According to PBEsol, InGaN2 (R3m) (ε_[0001] = +1%, uniaxial) has a V/N of 13 Å^3/atom. At the SevenNet-0 (machine-learned potential) level, naquite (FeSi) (+1.6% uniaxial deformation along [111], cell otherwise fixed) shows a total energy per atom referenced to zero strain of 2.162 meV/atom and a uniaxial stress (+ tensile, − compressive) of 3.907 GPa. At the PBE level, BeLa2Sb2Se (P-6m2) shows a formation enthalpy of -0.7 eV per atom. According to PBE, AgScTe2 (P-4m2) (P = 1 GPa) has a V/N of 34 Å^3/atom. According to PBE, CaHf4O8 (R-3m) has a calculated VBM–CBM gap of 0.0 eV. At the PBE level, Hf2SSe3 (Cm) (remark: doubtful: it includes the strain energy of another functional's geometry) shows a formation enthalpy of -1.5 eV per atom. According to SevenNet-0 (machine-learned potential), SrCu2N2 (P2/m) (-1.5% biaxial strain in the (010) plane) has a V/N of 14 Å^3/atom. According to optB88-vdW, spinel ZnCr2S4 (Fd-3m) (-2.4% biaxial strain parallel to (001)) has a max. atomic spin moment m_s of 2.850 μ_B. At the PBEsol level, a sheet of Bi2In2SeTe5 shows a nearest-neighbor distance averaged over all atoms of 2.924 Å, a thickness between the outermost atoms of 7.120 Å, a unit cell dimension a of 4.195 Å, a b of 7.477 Å and an avg. NN distance at the In site (6 neighbors) of 2.993 Å. At the r²SCAN level, KNi2Se2 (I4/mmm) (at 1.5 GPa) shows a N(E) within ~0.2 eV of E_F of 1.103 states/eV per atom. At the SevenNet-0 (machine-learned potential) level, Co3Sn2 (R-3m) (+4.5% biaxial strain parallel to (0001)) shows a total energy per atom referenced to zero strain of 29.92 meV/atom and an average in-plane stress (tensile positive) of 6.230 GPa. Experiment gives HfC (B1, Fm-3m) a formation enthalpy of -230.3 kJ/mol (298 K). At the vdW-DF2 level, HfC (P63mc) (remark: doubtful: it includes the strain energy of another functional's geometry) shows a formation enthalpy of -0.6 eV per atom.